Calculated properties

PBEsol run on Ba6HfO8 (Fm-3m), under 4 GPa finished: lowest zone-center optical phonon frequency (negative if imaginary) = 22.27 cm^-1, mean high-frequency relative permittivity = 4.025, isotropically averaged refractive index n(λ → ∞) = 2.006, n_e − n_o = 0.000
r²SCAN run on BrCl3CsCu2Tl (P1) finished: ΔH_f = -1.11 eV per atom
PBEsol run on Na2ThAs2 (P-3m1) finished: bulk elastic modulus = 46 GPa
HSE06 run on TaNb2W2Mo (Cmmm) finished: ΔH_f = -0.06 eV per atom
r²SCAN run on MoTiV2 (Fm-3m) finished: stiffness matrix element C44 = 25.92 GPa, Poisson's ratio (Hill) = 0.409, polycrystalline longitudinal sound velocity = 5.804 km/s, speed of sound (shear waves, polycrystal) = 2.273 km/s, θ_D from the mean sound velocity = 313.4 K
r²SCAN run on AcNaPb2Se4 (I4/mmm) (remark: doubtful) finished: mean high-frequency relative permittivity = 10.36, isotropically averaged refractive index n(λ → ∞) = 3.219
r²SCAN run on Cu3GeN (Pm-3m) finished: density of states N(E) averaged over approximately E_F ± 0.2 eV = 0.460 states/eV per atom
PBEsol run on FeGa (P6/mmm) finished: speed of sound (shear waves, polycrystal) = 3.119 km/s, θ_D from the mean sound velocity = 427.1 K
PBEsol run on AlCuZr (Imma) finished: net magnetic moment μ = 0.19 Bohr magnetons per atom
PBEsol run on NbW (P4_2/mmc) finished: cell volume per atom = 16.8 A^3/atom
HSE06 run on LiHfNO (Pmmn) finished: calculated lowest direct bandgap = 3.144 eV
SevenNet-l3i5 (machine-learned potential) run on CsAgAlF6 (C2), on the lattice of RbAgAlF6 (remark: doubtful; without LO-TO splitting) finished: highest optical phonon frequency at Γ = 531 cm^-1